DFT results

According to r²SCAN+rVV10//rev-vdW-DF2, the Si-terminated C49-TiSi$_{2}$(021) slab (cell edges a < c < b) with adsorbed SiH$_{3}$SiH$_{2}$SiH$_{2}$ (remark: the same calculation in rev-vdW-DF2 missed its lab check) has a formation energy with SiH$_{4}$(g) and H$_{2}$(g) as reference states of -1.23 eV.
According to HSE06 ΔSCF on r²SCAN geometries, a random atom in amorphous oxide with a metal composition of In:Ga:Zn = 3:1:2 (defect-free) (remark: not checked against measurements; a learned potential made the glass) has an average In 3d binding energy shift of 14 sites with respect to the In average in the defect-free film of -0.01 eV, a minimum ΔE$_{B}$(In 3d) over 14 sites, referenced to the mean for In in the defect-free film of -0.35 eV, a highest In 3d core-level shift among 14 sites, relative to the mean In 3d binding energy of the defect-free film of 0.31 eV, a 1σ scatter in ΔE$_{B}$(In 3d) over 14 sites of 0.22 eV, a mean In 3d core-level binding-energy shift over the 10 sites bonded to 5 O (relative to the In mean in the defect-free film) of 0.03 eV and a mean In 3d core-level binding-energy shift over the 4 sites bonded to 6 O (relative to the In mean in the defect-free film) of -0.13 eV.
According to PBEsol ΔSCF on r²SCAN+rVV10 geometries, a Br atom (bonded to 3 Mo of the surface) of reacted HBr (split into Br (on Mo) and H (on Mo)) on Mo(110) (clean surface) (coverage 0.89 per nm²) (remark: other products may be lower) has a BE(Br 3d5/2) relative to the Fermi edge with single-line experimental calibration of 69.75 eV.
According to HISS, Cl interstitial in low-density amorphous InGaZnO$_{4}$ (5.53 g/cm³) (mean over sites, Fermi level at the conduction band minimum, against ½Cl2) (remark: a learned potential made the glass; not checked against measurements) has a defect formation energy, q = -1 of -1.52 eV.
According to harmonic transition-state theory on rev-vdW-DF2, *CH$_{3}$NH$_{2}$ → *CH$_{3}$NH + *H on t-WSi$_{2}$(112) (tetragonal phase, Si-terminated) (remark: this method missed its lab check on barriers) has a log10 of the rate constant of the forward reaction in s⁻¹ at 200 °C of 5.2, a log10 of the rate constant of the forward reaction in s⁻¹ at 300 °C of 6.5, a log10 of the rate constant of the forward reaction in s⁻¹ at 400 °C of 7.4, a log10 k$_{b}$ (s⁻¹ per site, unit coverages) at 300 °C of -0.2 and a log₁₀ of the surface reaction probability per collision from the gas phase at 300 °C of -0.2.
According to ωB97M-V//ωB97X-D3(BJ), electron-impact cracking of SiCl$_{2}$(AsH$_{3}$) gas to SiCl(AsH$_{3}$)⁺ + Cl + 2e⁻ (remark: not checked against measurements) has a thermochemical threshold E$_{th}$(0 K) of 10.73 eV.
According to r²SCAN ΔSCF, an amorphous oxide with a metal composition of In:Ga:Zn = 2:1:3 (defect-free, quenched sample 2) (remark: such values missed their lab check; a learned potential made the glass) has an avg. O 1s − In 3d BE separation shift (sample minus In$_{2}$O$_{3}$ crystal) of 0.03 eV, an average O 1s − Ga 2p core-level binding energy difference minus that of crystalline β-Ga$_{2}$O$_{3}$ of -0.34 eV and an avg. O 1s − Zn 2p BE separation shift (sample minus ZnO crystal) of -0.31 eV.
According to scalar-relativistic ωB97M-V, the Sc + Cu system (two neutral atoms in free space) (lowest electronic state found, relative to the separate atoms) (remark: not checked against measurements) has an interaction energy at a separation of 0.2 Å of 11229.6 eV, an interaction energy at a separation of 0.25 Å of 6841.2 eV, an interaction energy at a separation of 0.3 Å of 4393.1 eV, an interaction energy at a separation of 0.35 Å of 2974.0 eV, an interaction energy at a separation of 0.4 Å of 2108.8 eV and an interaction energy at a separation of 0.45 Å of 1539.9 eV.